DFT results

crystal; system; theory; remark; nearest Si neighbour distance from the Mn solute [Å]; Bader charge of the Mn solute [e]; Hirshfeld spin moment of the Mn solute [μB]; Voronoi volume VV of solute Mn [Å3]
Mn substituting for Co at the coincidence interface of Si-terminated CoSi2(111) with β-Si3N4(0001); most stable site, one solute atom per 0.49 nm², matched at 4:1 surface cells, rotated by 0°, Si3N4 strained by -1.2% and -1.2%; r²SCAN; an idealized interface, with no sites tried inside the Si3N4; 2.39; 0.18; 2.47; 14.4